* germanium with an a-Sc0.9Al0.1O1.5 overlayer: dielectric-dependent PBE0 (remark: a learned potential made the glass; this method failed its lab check) theoretical band gap of the dielectric 5.959 eV
* amorphous Al0.8La0.2O1.5 on GaN: dielectric-dependent PBE0 (remark: a learned potential made the glass) theoretical band gap of the dielectric 6.724 eV
* SiGe with an a-Nb0.9B0.1O2.4 overlayer: dielectric-dependent PBE0 (remark: a learned potential made the glass; this method failed its lab check) theoretical band gap of the dielectric 5.330 eV
* ML tungsten diselenide with an a-Zr0.7Si0.3O2 overlayer: dielectric-dependent PBE0 (remark: a learned potential made the glass; this method failed its lab check) theoretical band gap of the dielectric 6.225 eV
* 4H-SiC with an a-Zr0.9P0.1O2.05 overlayer: dielectric-dependent PBE0 (remark: a learned potential made the glass) theoretical band gap of the dielectric 5.796 eV
* 4H-SiC with an a-Hf0.9Sm0.1O1.95 overlayer: dielectric-dependent PBE0 (remark: a learned potential made the glass; 4f levels left out) theoretical band gap of the dielectric 6.238 eV
* amorphous La0.8Y0.2O1.29N0.14 on GaN: dielectric-dependent PBE0 (remark: a learned potential made the glass) theoretical band gap of the dielectric 3.833 eV
* SiGe3 with an a-Sc2O3 overlayer: dielectric-dependent PBE0 (remark: a learned potential made the glass; this method failed its lab check) theoretical band gap of the dielectric 5.777 eV
* gallium nitride with an a-Ge0.6Zr0.4O2 overlayer: dielectric-dependent PBE0 (remark: a learned potential made the glass) theoretical band gap of the dielectric 6.334 eV
* Si3Ge with an a-Ti0.7Ca0.3O1.7 overlayer: dielectric-dependent PBE0 (remark: a learned potential made the glass; this method failed its lab check) theoretical band gap of the dielectric 5.105 eV
* gallium nitride with an a-Nb0.6Zr0.4O2.3 overlayer: dielectric-dependent PBE0 (remark: a learned potential made the glass) theoretical band gap of the dielectric 5.175 eV
* amorphous Si0.6Al0.4O1.1N0.47 on 4H-SiC: dielectric-dependent PBE0 (remark: a learned potential made the glass) theoretical band gap of the dielectric 6.282 eV
* ML molybdenum disulfide with an a-Si0.7Al0.3O0.74N0.74 overlayer: dielectric-dependent PBE0 (remark: a learned potential made the glass; this method failed its lab check) theoretical band gap of the dielectric 5.961 eV
* 3C-SiC with an a-Sr0.7Ti0.3O1.3 overlayer: dielectric-dependent PBE0 (remark: a learned potential made the glass; this method failed its lab check) theoretical band gap of the dielectric 5.456 eV
* gallium nitride with an a-Ge0.9Ta0.1O1.76N0.2 overlayer: dielectric-dependent PBE0 (remark: a learned potential made the glass) theoretical band gap of the dielectric 5.756 eV
* amorphous Si2Ta2O9 on Si3Ge: dielectric-dependent PBE0 (remark: a learned potential made the glass; this method failed its lab check) theoretical band gap of the dielectric 6.758 eV
* SiGe3 with an a-Ga0.6Hf0.4O1.03N0.44 overlayer: dielectric-dependent PBE0 (remark: a learned potential made the glass; this method failed its lab check) theoretical band gap of the dielectric 4.141 eV
* 4H-SiC with an a-Sc0.6La0.4O1.5 overlayer: dielectric-dependent PBE0 (remark: a learned potential made the glass) theoretical band gap of the dielectric 5.620 eV
* gallium nitride with an a-Zr0.6Sn0.4O2 overlayer: dielectric-dependent PBE0 (remark: a learned potential made the glass) theoretical band gap of the dielectric 4.631 eV
* 4H-SiC with an a-Al0.6Dy0.4O1.5 overlayer: dielectric-dependent PBE0 (remark: a learned potential made the glass; 4f levels left out) theoretical band gap of the dielectric 6.526 eV
* gallium nitride with an a-Y0.7Ti0.3O1.65 overlayer: dielectric-dependent PBE0 (remark: a learned potential made the glass) theoretical band gap of the dielectric 5.524 eV
* gallium antimonide with an a-Hf0.8Al0.2O1.9 overlayer: dielectric-dependent PBE0 (remark: a learned potential made the glass; this method failed its lab check) theoretical band gap of the dielectric 6.390 eV
* amorphous Si0.6La0.4O1.31N0.33 on Si: dielectric-dependent PBE0 (remark: a learned potential made the glass; this method failed its lab check) theoretical band gap of the dielectric 5.914 eV
* amorphous Ga0.6Er0.4O1.09N0.27 on 4H-SiC: dielectric-dependent PBE0 (remark: a learned potential made the glass; 4f levels left out) theoretical band gap of the dielectric 4.270 eV